Calculated properties

Crystal, Space group, Functional, Formation energy per atom [eV/atom]
intermetallic AlNbCo6, "P4/mmm, No. 123", SevenNet-l3i5 (machine-learned potential), -0.26
ScTaPd2Sn2, R3m, BLYP, -0.48